Compound	Symmetry	System	Functional	Remark	Result
4H-SiC	P63mc	Mg on Si's site next to interstitial F, in its lowest form at each charge	HSE06	not checked against measurements	relaxation volume (charge 0) 15.3 Å³; slope of the formation energy with tensile biaxial strain in the (001) plane (charge 0) -327 meV/%; slope of the formation energy with tensile strain under uniaxial stress along [100] (charge 0, minimum over orientations) -150 meV/%; slope of the formation energy with tensile strain under uniaxial stress along [100] (charge 0, maximum over orientations) -119 meV/%
baddeleyite-type HfO$_{2}$	-	complex formed by a Lu-on-Hf substitution and a S-on-O substitution, in its lowest form at each charge	HSE06	not checked against measurements	relaxation volume (charge +3, Fermi level at the valence band top) 11.7 Å³; relaxation volume (charge +3, Fermi level at the conduction band bottom) 11.9 Å³; slope of the formation energy with tensile biaxial strain in the (001) plane (charge +3, Fermi level at the valence band top) -254 meV/%; slope of the formation energy with tensile strain under uniaxial stress along [100] (charge +3, Fermi level at the valence band top) -39 meV/%